Computed values

* RhCo5 (P-62m): r2SCAN net spin moment 1.65 Bohr magnetons per atom
* CsLiFeS<sub>2</sub> (Cmme), uud state: r2SCAN net spin moment 0.27 Bohr magnetons per atom
* NiCu (Pm-3m), in the IrCu lattice: HSEsol net spin moment 0.38 Bohr magnetons per atom
* C<sub>10</sub>H<sub>22</sub>MnN<sub>4</sub>O<sub>16</sub>P<sub>4</sub> (P-1), at a pressure of 5 GPa: rev-vdW-DF2+U net spin moment 0.09 Bohr magnetons per atom
* NpAl<sub>3</sub> (Pm-3m): PBEsol (remark: not the ground state) net spin moment 0.97 Bohr magnetons per atom
* CuFe<sub>2</sub>IO<sub>6</sub> (R3), in the CuNi<sub>2</sub>IO<sub>6</sub> lattice: HSE06 net spin moment 1.00 Bohr magnetons per atom
* Ni<sub>9</sub>AuSn<sub>2</sub> (P4/mmm): LDA (remark: doubtful: the smearing may have much effect on the result) net spin moment 0.06 Bohr magnetons per atom
* BaSrCo<sub>4</sub>O<sub>8</sub> (P-3), under uniaxial strain of +3% in the [0001] direction: BLYP net spin moment 0.00 Bohr magnetons per atom
* MgFe2Pd9 (P4/mmm): N12 net spin moment 0.67 Bohr magnetons per atom
* Co<sub>7</sub>Ge (Fm-3m): BEEF-vdW net spin moment 1.26 Bohr magnetons per atom
* YFe<sub>4</sub>Cu<sub>3</sub>O<sub>12</sub> (Im-3), UUDD spin arrangement: PBEsol (remark: doubtful) net spin moment 0.00 Bohr magnetons per atom
* Ir<sub>6</sub>CoNi (C2/m), magnetic ordering: 120° spiral: PBEsol (remark: doubtful) net spin moment 0.00 Bohr magnetons per atom
* Zr<sub>2</sub>Fe<sub>8</sub>SiGe<sub>3</sub> (Amm2), ↑↓↑↓ spin stacking of (100) planes: PBEsol net spin moment 0.04 Bohr magnetons per atom
* CrFeIr<sub>2</sub> (Pmmm): r2SCAN (remark: doubtful: it relaxed to a cell whose proportions differ from the given one's by over 8%) net spin moment 1.49 Bohr magnetons per atom
* KNaUCl<sub>6</sub> (Cm): r2SCAN net spin moment 0.22 Bohr magnetons per atom
* Fe<sub>5</sub>Co<sub>4</sub>Si<sub>3</sub> (Imm2): LDA net spin moment 1.25 Bohr magnetons per atom